* CaCu5-type YCu$_{5}$: PBEsol ρλ along the c-axis 6.261 10⁻¹⁶ Ω m²
* CuAl2-type Ta$_{2}$Ni: PBEsol ρλ along the c-axis 8.304 10⁻¹⁶ Ω m²
* delta-titanium dihydride, (001) in-plane biaxial strain of +2%: r2SCAN ρλ along the c-axis 14.37 10⁻¹⁶ Ω m², E(ε) − E(0) -3.563 meV/atom, mean biaxial stress (tension positive) -1.071 GPa
* LaRh$_{2}$B$_{2}$C [I4/mmm]: PBEsol ρλ along the c-axis 18.59 10⁻¹⁶ Ω m²